* reaction Ir(MeCp)(chd)* + H* → Ir(chd)* + MeCpH* on Ir(111), MeCpH: 1-methylcyclopentadiene, chd: 1,3-cyclohexadiene: RPBE//rev-vdW-DF2 (remark: this method puts whole depositions too far uphill) ΔE_rxn (species adsorbed separately) -1.98 eV
* the reaction Al(N(CH3)2)(CH3)* → Al(N(CH3)2)* + CH3* on Al-terminated γ-TiAl(110): rev-vdW-DF2 (remark: this method puts whole depositions too far uphill) ΔE_rxn (species adsorbed separately) 0.86 eV
* hydroxylated wurtzite ZnO(0001), with 5.6 bridging OH per nm², reaction O-H* + Sn(OMe)4 → O-Sn(OMe)3* + MeOH (first ligand exchange), 1.08 nm² cell: HSE06-D3(BJ)//r2SCAN+rVV10 (remark: not checked against measurements; the polar slab has an unscreened field) E_rxn (separated products vs. separated reactants) -2.10 eV, energy of the separated products relative to the separated reactants, at the best site found -2.16 eV, E(adsorbed products) − E(separated reactants), before desorption -2.74 eV, E_des (product) 0.63 eV
* Cu2O(100) surface bearing 5.6 bridging OH groups per nm², representing the native oxide of copper, reaction [C4H9O3P]H* + Hf(NMe2)4 → [C4H9O3P]Hf(NMe2)3* + HNMe2 (Hf(NMe2)4 = tetrakis(dimethylamido)hafnium) at a full inhibitor layer of butylphosphonic acid (bound by BuPO3H2 + OH* → PC4H10O3* + H2O; 5.6 per nm²), less one molecule per cell,, 1.43 nm² supercell: HSE06-D3(BJ)//r2SCAN+rVV10 (remark: not checked against measurements; a surface atom is drawn up, over an unknown barrier; its electronic state is in doubt; other bonds change too; the reference layer relaxed to a lower form) reaction energy to the adsorbed products, relative to the separated reactants 1.05 eV, reaction energy including product desorption, relative to the separated reactants 1.32 eV
* Al(CH3CH(CH2)CH3)2* + RhCl(PF3)2* → Al(CH3CH(CH2)CH3)2Cl* + Rh(PF3)2* on the Al/Rh-terminated RhAl(110) surface: rev-vdW-DF2 (remark: this method puts whole depositions too far uphill; an adsorbate has partly split) ΔE_rxn (species adsorbed separately) -0.82 eV
* amorphous SiO2 with 4.1 OH per nm², reaction Ru(cymene)(chd) → Ru(cymene)* + chd (with further changes of bonds; Ru(cymene)(chd) = (1,3-cyclohexadiene)(p-cymene)ruthenium), 1.45 nm² cell: ωB97M-V//r2SCAN+rVV10 (remark: not checked against measurements; one patch of a glass that a learned potential made; other bonds change too; the slab has a lower form) reaction energy including product desorption, relative to the separated reactants 0.81 eV
* pristine C54-TiSi2(001), reaction Hf(NMe2)4 → Hf(NMe2)3* + NMe2* (Hf(NMe2)4 = tetrakis(dimethylamido)hafnium) at a full inhibitor layer of pyridine (bound by pyridine → C5H4N* + H*; 3.8 per nm²), less one molecule per cell,, 1.57 nm² supercell: r2SCAN+rVV10 (remark: not checked against measurements; the inhibitors move aside, over an unknown barrier; the slab has a lower form) reaction energy to the adsorbed products, relative to the separated reactants 0.78 eV
* dissociation of adsorbed SiClF2 into adsorbed SiClF and adsorbed F on the Ru/Si-terminated (110) surface of CsCl-type RuSi: r2SCAN+rVV10//rev-vdW-DF2 (remark: not checked against measurements) ΔE_rxn (species adsorbed separately) 0.95 eV
* clean m-HfO2(001), etch step HF(g) → F (on 2 Hf) + H (on 1 O) (HF splitting its H-F bond, starting over Hf and O), 1.06 nm² surface cell: r2SCAN+rVV10 (remark: not checked against measurements; the surface is metastable, as it has a lower form) E(product) − E(separated reactants) -1.87 eV
* CH2C(C)CHC* → CH2CCHC* + C* on Ru(0001): rev-vdW-DF2 (remark: not checked against measurements) ΔE_rxn (species adsorbed separately) 0.15 eV
* decomposition of adsorbed Ta(CH3)2(NH3)Cl2 to adsorbed Ta(CH3)2(NH2)Cl2 and adsorbed H on the nitrogen-terminated (10-11) face of ε-TaN: optB88-vdW//rev-vdW-DF2 (remark: this method puts whole depositions too far uphill) ΔE_rxn (species adsorbed separately) -1.11 eV
* surface reaction CH3CHO_ads → CH3CO_ads + H_ads on single-crystal W(110): rev-vdW-DF2 (remark: not checked against measurements) ΔE_rxn (species adsorbed separately) -0.69 eV
* decomposition of surface-bound CH₃C(CH)NC(CH₃)NC(CH₂)CH₂ to surface-bound CH₃C(C)NC(CH₃)NC(CH₂)CH₂ and hydrogen adatom on Cu(111): r2SCAN+rVV10//rev-vdW-DF2 (remark: not checked against measurements) ΔE_rxn (species adsorbed separately) 0.91 eV
* surface reaction MoOI3_ads → MoOI2_ads + I_ads on single-crystal Mo(321): optB88-vdW//rev-vdW-DF2 (remark: this method puts whole depositions too far uphill; a pose with a barely broken bond is lower; a bond is so stretched that an adsorbate may be little more than its pieces) ΔE_rxn (species adsorbed separately) -0.85 eV
* Si(100)-(2×1), with one F on each dimer atom, etch step (*Si)2(*SiF)GeF + F2(g) → (*Si)(*SiF)GeF2 + *SiF (F2 breaking the Ge-Si back bond; Ge in place of the reacting Si atom), 1.18 nm² cell: ωB97M-V//r2SCAN+rVV10 (remark: not checked against measurements) E(product) − E(separated reactants) -6.45 eV
* otherwise H-terminated Ge(111), reaction Br* + H* → HBr(g) (recombinative desorption) at two neighbouring top atoms (Ge-Br and Ge-H), 1.25 nm² surface cell: r2SCAN+rVV10 (remark: not checked against measurements) energy change of reaction, final state = separated products 2.59 eV